Calculated properties

We ran SCAN+rVV10 on the (010) surface of MgHgS2 (Cm) (8.2 Å film) and found that its ionisation energy is 6.3 eV.
We ran PBEsol on MgPb₆S₇ (C2/m) and found that its polycrystalline transverse sound velocity is 2.058 km/s and its Θ_D (elastic) is 234.3 K.
We ran r2SCAN on YRu₂Ga₂C (P4/mmm) and found that its density of states N(E) averaged over approximately E_F ± 0.4 eV is 0.419 states/eV per atom.
When Ni substituting for Zn (next to 4 Ir and 4 Zn) in TaIrZn2 (F-43m) (1 in 16) is calculated with r2SCAN, the a-axis length is 6.174 Å, the average bond length at the dopant site (8 nearest neighbors) is 2.652 Å and the lattice volume change on a per-atom basis is -0.373 %.
We ran PBEsol on silicon substituting for gallium (SiGa) in KGaSb₄ (Pnma) (1 in 8) (remark: doubtful) and found that its substitutional energy is 0.6 eV.
When BaSrRu2O6 (P63/mmc) is calculated with TPSS, the density of states N(E) averaged over approximately E_F ± 0.4 eV is 0.601 states/eV per atom.
We ran PBEsol on Hf5MnFe4 (P4/mmm) and found that its volume per atom is 15 Å³/atom.
When the (112̄0) surface plane of La₂PtAl (R3m) (9.1 Å film) is calculated with HSE06, the density of states N(E) averaged over approximately E_F ± 0.2 eV is 0.707 states/eV per atom.
When gallium substituting for silicon (GaSi) in FeCoSi (Pnma) (12.5% Ga) is calculated with PBEsol, the a-axis length is 4.813 Å, the b lattice parameter is 3.757 Å, the lattice parameter c is 7.065 Å, the average bond length at the dopant site (10 nearest neighbors) is 2.456 Å and the lattice volume change on a per-atom basis is 1.630 %.
When the (110) surface plane of CdSn₃Te₄ (P4/mmm) (6.2 Å film) is calculated with r2SCAN, the E_vac − E_CBM is 4.1 eV.
When Ge substituting for Sb (site 2 of 4) in a sheet of In2Sb4Se4Te5 (1 in 8) is calculated with HSE06, the computed HOMO-LUMO gap is 0.000 eV.
When the (100) surface plane of Ga₈Al₃ (C2/m) (4.3 Å film) is calculated with PBEsol (remark: doubtful), the density of states N(E) averaged over approximately E_F ± 0.2 eV is 0.473 states/eV per atom.
In experiments on BaMoO4 (I41/a), the optical gap is 4.47 eV (scheelite, powder, ball-milled 30 min at 850 rpm, crystallite size 27 nm, UV-Vis absorption). We ran HSE06 on tetragonal barium molybdate(VI) and found that its computed E_g is 5.7 eV.
We ran r²SCAN+rVV10 on Mg₂CuAl (P4mm) (remark: doubtful: it includes the strain energy of another functional's geometry) and found that its formation energy from the elements is -0.1 eV/atom.
When a neutral interstitial hydrogen atom (Hᵢ) in In₂Ga₄P₃As₃ (P4̄m2) (24-atom cell) is calculated with r2SCAN, the largest atomic spin magnetic moment is 0.207 μB.
We ran PET-OMAD-S (machine-learned potential) on La₄RuZn₂ (C2/m) and found that its Voigt–Reuss–Hill shear modulus is 13.53 GPa, its VRH-averaged elastic modulus E is 37.49 GPa, its Poisson's ratio (Voigt–Reuss–Hill average) is 0.385, its polycrystalline longitudinal sound velocity is 3.088 km/s, its polycrystalline transverse sound velocity is 1.335 km/s and its Θ_D (elastic) is 154.4 K.